r²SCAN+rVV10 predicts that an N atom (bonded to 2 C and Ta, and to Si of the surface; N-C 1.48 Å, N-Ta 2.47 Å, N-surface Si 1.89 Å) of intact adsorbed Ta(NMe2)5 on clean Si(100)-p(2×2) surface with asymmetric dimers (surface coverage 0.85 nm⁻²) (remark: partly dissociated, with a bond stretched by over 18%; at best metastable, as a reacted form is lower) has a height above the adsorbate-free surface's top heavy atom of 1.3 Å.

rev-vdW-DF2 predicts that Ti substitutional at the W site of freestanding single-layer 2H-WS2 (remark: depends on the cell's size; such values missed their lab check) has a transition level above valence band (+1/0) of -0.25 eV, a transition level below conduction band (+1/0) of 2.11 eV and a transition level relative to the vacuum level (+1/0) of -6.18 eV.

RPBE//rev-vdW-DF2 gives the SiF3/W(110) adsorption system (remark: the same calculation in rev-vdW-DF2 missed its lab check) a formation energy (against HF(g), SiH4(g) and H2(g)) of -4.04 eV.

hybrid DFT (HSE06) predicts that Pt on Si's site in beta-Si3N4 (P63/m) (charge -3, spin 1/2, about C1 symmetry, nucleus: N with 3 Si at 1.70 to 1.82 Å, 3.02 Å from the atom with the most spin) has a principal ¹⁴N hyperfine value (smallest in size) of 3.77 MHz, a principal ¹⁴N hyperfine value (middle in size) of 3.83 MHz, a principal ¹⁴N hyperfine value (largest in size) of 5.64 MHz and a core-polarization part of the isotropic ¹⁴N hyperfine coupling of -0.42 MHz.

HSE06 on r²SCAN+rVV10 geometries gives ZrO2 (polar orthorhombic Pca2₁) doped with Sc on 6.25% of the cation sublattice and charge-balanced by vacancies on 1.56% of O sites (coherent with the (111) plane of the polar phase at +2% biaxial strain, in its own most stable orientation, one SQS supercell (Zr30Sc2O63)) (remark: not checked against measurements) a computed band gap (counting any defect levels) of 5.00 eV.

LAK on r²SCAN geometries gives an O atom (bonded to 3 In; 3.66 Å from the defect) at an O vacancy (charge 0; the missing O was bonded to 3 In; nearest metals In at 1.3 Å, In at 1.9 Å, In at 2.5 Å, In at 3.6 Å and In at 3.6 Å) in amorphous In-Ga-Zn oxide (In:Ga:Zn = 10:1:1) (remark: such values missed their lab check; a learned potential made the glass; includes a lasting rearrangement of the glass) a quadrupole coupling C_Q of ¹⁷O of 4.01 MHz.

HSE06 on r²SCAN+rVV10 geometries gives a Pca2_1 HfO2 (001) slab in vacuum (6 cation layers) ([001] polar axis, oxygen replaced with nitrogen on the positive face and with fluorine on the negative, 1 per face per 26 Å² cell) (remark: not checked against measurements; the k-mesh can miss a band edge) an electron affinity (from the bulk band edge, polarization's positive face) of 2.01 eV and an electron affinity (from the bulk band edge, polarization's negative face) of 2.30 eV.

ωB97M-V//ωB97X-D3(BJ) predicts that gaseous PtO2 (name: platinum dioxide) (remark: spin-contaminated) has a change in the cation's energy on relaxing from the neutral's geometry of -0.04 eV.

HSE06-D3(BJ)//r²SCAN+rVV10 predicts that the reaction MoF6 → MoF5* + F* at a full inhibitor layer of butylphosphonic acid (bound by BuPO3H2 + OH* → PC4H10O3* + H2O; 5.4 per nm²), less one molecule per cell, on amorphous Al2O3 with 7.2 OH/nm² (cell footprint 1.11 nm²) (remark: not checked against measurements; a higher saddle may lie on the way; an unconfirmed saddle; one patch of a glass that a learned potential made; the reference layer relaxed to a lower form; the slab has a lower form) has a transition-state energy (relative to the separated reactants) of 0.44 eV, an activation barrier (from the adsorbed state) of 1.34 eV and a shift of the transition-state energy by the inhibitor (inhibited less uninhibited surface, each at its best site) of 2.31 eV.

HSE06 on r²SCAN geometries predicts that the (111) CTB in BAs (#216) (rotation twin, p = 10×10²⁰ cm⁻³) (remark: not checked against measurements; the cell has little or no gap) has a fault energy of 12.8 mJ/m².

LAK with a full core hole on r²SCAN geometries predicts that the mean spectrum of 8 random O atoms in amorphous InGaZnO4 (defect-free, quenched sample 7, 1 eV broadening, energy scale calibrated to ZnO's measured peak) (remark: not checked against measurements; a learned potential made the glass) has a peak cross-section of the O K-edge absorption (the only peak) of 0.88 Mb.

a collision-limit estimate on ωB97M-V//PBE0-D3(BJ) gives the gas-phase reaction ScCp2(NEt2) → ScCp2 + NEt2 (remark: not checked against measurements; unsure, as CCSD(T) disagrees) a log10 of an upper bound on the high-pressure rate constant in s⁻¹ (200 °C) of -12.0, a log10 of an upper bound on the high-pressure rate constant in s⁻¹ (300 °C) of -6.3 and a log10 of an upper bound on the high-pressure rate constant in s⁻¹ (400 °C) of -2.3.

hybrid DFT (HSE06) predicts that hydrogen interstitial defect in a-Ga-Zn-O, Ga/Zn = 1/2 (remark: a learned potential made the glass; not checked against measurements; in r2SCAN it would probably ionise first at some sites) has a standard deviation over sites of the lowest single-hop barrier (charge -1, H moves among the metals) of 0.33 eV.

RPBE predicts that a Ga dangling bond back-bonded to three N atoms near the interface of SiO2 on the polar faces of GaN (0.7 Å into the GaN from interface 1, the Ga face, (0001), of GaN against SiO2, total charge 0, reaction: Ga-H + H′2 → Ga-H′ + HH′) (remark: one path at one site in one model; an end point may not be fully relaxed; the path dips below its end; not checked against measurements) has an energy of the final state relative to the neutral passivated site alone and H2 in the gas of 0.34 eV.

ωB97M-V//ωB97X-D3(BJ) gives the gas-phase ion-pair formation e⁻ + CuCp(NMe3) → Cu(NMe3)⁺ + Cp⁻ + e⁻ (remark: not checked against measurements) a thermochemical threshold energy at 0 K of 7.00 eV.

r²SCAN+rVV10 predicts that Al-doped tetragonal (P42/nmc) ZrO2 with Al on 6.25% of cation sites and compensating vacancies on 1.56% of O sites (coherent with the (001) plane of the polar phase at -3% biaxial strain, in its own most stable orientation, one SQS supercell (Zr30Al2O63)) (remark: not checked against measurements) has a shortest edge of the pseudocubic cell of 4.892 Å, a middle edge of the pseudocubic cell of 5.099 Å and a longest edge of the pseudocubic cell of 5.247 Å.

r²SCAN+rVV10 gives the reaction Ru(EtCp)2 → C14H17Ru* + H* (by C-H scission, with the H going to the surface's O; Ru(EtCp)2 = bis(ethylcyclopentadienyl)ruthenium) on Ru(0001) surface covered by a quarter monolayer of oxygen on hcp sites in a (2×2) pattern (cell footprint 1.01 nm²) (remark: not checked against measurements) a reaction energy (from the separated reactants to the adsorbed products, with the surface annealed) of -1.55 eV.

RPBE gives vacancy-assisted diffusion of substitutional S on N sites in rock salt ZrN (path: the lowest for long-range travel) (remark: a rival form or path lies close; not checked against measurements) a migration volume (positive if pressure raises the barrier) of 4.5 Å³, a slope of the migration barrier with tensile biaxial strain in the (001) plane (minimum over orientations) of -389 meV/%, a slope of the migration barrier with tensile biaxial strain in the (001) plane (maximum over orientations) of 39 meV/%, a slope of the migration barrier with tensile strain under uniaxial stress along [100] (minimum over orientations) of -160 meV/% and a slope of the migration barrier with tensile strain under uniaxial stress along [100] (maximum over orientations) of 192 meV/%.

ωB97M-V//ωB97X-D3(BJ) predicts that gaseous Bi (name: bismuth atom) (remark: not checked against measurements; an atom's spin-orbit lowering may be too small) has an adiabatic ionization energy of 7.22 eV.

optB88-vdW//r²SCAN+rVV10 predicts that tricarbonyl(trimethylenemethane)ruthenium adsorbed on a full inhibitor layer of (tert-butyl)(dimethylamino)dimethylsilane (bound by SiMe2(tBu)(NMe2) + H* → SiC6H15* + C2H7N; 2.1 per nm²) on amorphous SiO2 with 4.1 OH/nm² (cell footprint 1.45 nm²) (remark: not checked against measurements; one patch of a glass that a learned potential made; the slab has a lower form) has a molecular adsorption energy (negative if bound) of -0.91 eV.

optB88-vdW//rev-vdW-DF2 predicts that ligand loss from Al(CH3CH(CH2)CH3)2F* to give Al(CH3CH(CH2)CH3)F* and CH3CH(CH2)CH3* on aluminum-terminated γ-TiAl(110) (remark: this method puts whole depositions too far uphill) has a reaction energy (each species adsorbed separately) of 0.01 eV.

DFT (r2SCAN) predicts that a vacancy on an O site in a stack of m-HfO2(001) with TiN(111) electrodes on both sides (in m-HfO2, 4.7 Å from the outermost atomic plane of the electrode at interface 2, coordinated by 3 Hf, 6.3×10¹³ cm⁻²) (remark: one site in one model; not checked against measurements) has a formation energy at the electrode's Fermi level (against O2 molecules) of 6.54 eV, a scavenging energy to move this site's O into the electrode (negative if favourable) (on an inner site of the electrode's N, which is pushed towards the interface or into it) of 6.46 eV, a scavenging energy to move this site's O into the electrode (negative if favourable) (in a vacancy of N that the electrode already has) of 1.70 eV and an energy to move this site's O to the nearer interface (negative if favourable) of 0.84 eV.

DFT (PBEsol) gives rutile TiO2 with 2 Al for Ti and 1 O vacancy in 8 formula units (lowest arrangement found, (101) film clamped to the lattice of SnO2, space group P1, the ideal rutile cell's axes) (remark: not checked against measurements; the cell is polar, so this may be a frozen ferroelectric's response; undoped rutile TiO2 comes out much too soft; includes local shifts around the defects) an ionic polarization from formal charges of 23.8 μC/cm².

ωB97M-V//ωB97X-D3(BJ) predicts that the gas-phase dissociative ionization e⁻ + SiH(NEt2)2 → SiH(NEt2)⁺ + NEt2 + 2 e⁻ (remark: not checked against measurements) has a thermochemical threshold energy at 0 K of 9.90 eV.

LAK on r²SCAN geometries gives a Zn atom (bonded to 5 O; 2.86 Å from the defect) at interstitial H (charge -1; as a hydroxyl; nearest metals Zn at 2.5 Å, Zn at 2.6 Å, In at 2.7 Å, In at 2.8 Å and Zn at 2.9 Å) in amorphous InGaZnO_x (In/Ga/Zn molar ratio 1/1/4) (remark: such values missed their lab check; a learned potential made the glass; it may ionize in a larger cell; metals trap two of the electrons, and in HSE06 such forms are almost never as stable as charge +1) a quadrupole coupling C_Q of ⁶⁷Zn of -10.2 MHz.

HSE06 on r²SCAN+rVV10 geometries predicts that a free-standing (001) film of 2 cation layers cut from anatase (I41/amd) TiO2 (bare) (remark: not checked against measurements) has a surface energy (mean of both faces) of 1.05 J/m² and a magnitude of the difference between its faces' vacuum levels of 0.00 eV.

DFT (r2SCAN) predicts that Mg_Zn near the a-HfO2/a-InGaZn4O7 interface (2.3 angstroms inside the InGaZn4O7 (amorphous) from interface 1) (remark: one site in one model; shallow levels aren't counted) has a stable charge across the gap of amorphous InGaZn4O7 of 0.00 e.

r²SCAN+rVV10 predicts that a Pca2_1 Hf0.5Zr0.5O2 (100) slab in vacuum (6 cation layers) (polar c axis, alternating Hf and Zr planes, under +3% biaxial strain, clean surfaces) (remark: not checked against measurements; it may have no barrier to the lower form; only metastable) has a mean bond length of O bound to 2 cations (at the polarization's negative face) of 2.03 Å, a mean Bader charge of O bound to 2 cations (at the polarization's negative face) of -1.28 e, a mean bond length of O bound to 3 cations (at the polarization's negative face) of 2.09 Å and a mean Bader charge of O bound to 3 cations (at the polarization's negative face) of -1.32 e.

DFT (r2SCAN) gives an O atom (bonded to 2 In and 2 Zn; 2.14 Å from the defect) at interstitial H (charge +1; as a hydroxyl; nearest metals Zn at 2.3 Å, In at 2.4 Å, In at 2.5 Å, Zn at 2.6 Å and In at 3.0 Å) in amorphous InGaZnO_x (In/Ga/Zn molar ratio 5/1/6) (remark: not checked against measurements; a learned potential made the glass; without the cell's charged background, about 0.2 eV higher per unit of positive charge; with the core hole its sign may differ) an initial-state O 1s binding-energy shift (relative to its element's mean in the defect-free film) of -0.20 eV and an initial-state O 1s binding-energy shift (relative to the same atom without the defect) of 0.14 eV.

DFT (r2SCAN) gives oxygen interstitial defect in a-In-Zn-O, In/Zn = 1/1 (at a site where it rests at charge 0 as a peroxide ion, with O bonded to Zn at 2.04 Å, In at 2.21 Å, Zn at 2.27 Å, and O bonded to Zn at 2.07 Å, In at 2.17 Å, Zn at 2.28 Å, Fermi level at the conduction band minimum, against ½O2) (remark: a learned potential made the glass; not checked against measurements, and a related check on crystals missed; one site in one model; in a larger cell the conduction band may take its electrons) a formation energy (charge -2) of -0.24 eV.

DFT (r2SCAN) predicts that AlN (#186) (wurtzite phase, at a fixed hydrostatic pressure of −2 GPa) has a lattice constant a of 3.114 Å and a lattice constant c of 4.993 Å.

optB88-vdW//rev-vdW-DF2 gives the reaction CH3CH2CH2* → CH3CHCH2* + H* on Ni/Si-terminated NiSi(010) (axes b < a < c) (remark: not checked against measurements) a reaction energy (each species adsorbed separately) of -0.41 eV.